Computed values

PBE0-D3(BJ) on r2SCAN+rVV10 geometries predicts that the reaction Si-C + HF → Si-F + H-C of one molecule with one Si-C bond in Si$_{40}$O$_{40}$N$_{18}$C$_{10}$H$_{14}$ model of amorphous SiOCN with 11 at.% hydrogen (at one 1.84 Å bond picked for a low transition state, with the attacked Si bonded to 2 O, 1 N and 1 C, and the leaving C to 4 Si at angles of 96°, 103° and 119° to the bond) (remark: the glass is a bond-switching model) has a calculated gap of the cell at Γ (before the molecule comes) of 6.46 eV, a calculated gap of the cell at Γ (with the molecule beside it, before it reacts) of 6.48 eV and a calculated gap of the cell at Γ (in the product) of 6.38 eV.
LAK on r2SCAN geometries gives an O atom (bonded to 1 Ga and 3 Zn at 1.92 to 2.08 Å) in non-crystalline Ga-Zn oxide of metal composition Ga:Zn = 1:5 (quenched structure 1, no defects) (remark: such values missed their lab check; a learned potential made the glass) a quadrupole coupling C_Q of ¹⁷O of 1.94 MHz.
hybrid DFT (HSE06) gives a hydrogen–oxygen defect pair (H$_\text{i}$–O$_\text{S}$) in molybdenite (MoS$_2$) (space group P6$_3$/mmc) (2H polytype, at the measured lattice, charge +1, C3v symmetry, local vibrational mode: the 3rd highest of 3) a harmonic wavenumber of 525 cm-1.
r2SCAN+rVV10 predicts that the reaction Hf(MeCp)2Me(OMe) → Hf(MeCp)2(OMe)* + Me* (Hf(MeCp)2Me(OMe) = methoxo(methyl)bis(methylcyclopentadienyl)hafnium) at a full inhibitor layer of 3-hexyne (bound by hexyne → C6H9* + ½ H2; 3.4 per nm²) on bare W(110) (1.48 nm² cell) has a Bader charge of the reacting W atom at the transition state of 0.35 e, a Bader charge of the reacting Hf atom at the transition state of 2.15 e and a Bader charge of the reacting C atom at the transition state of -0.41 e.